When a Pt2PuSi2(100) slab in P4/nmm (thickness t = 6.3 Å) is calculated with r²SCAN (remark: not the ground state), the electron work function is 4.10 eV.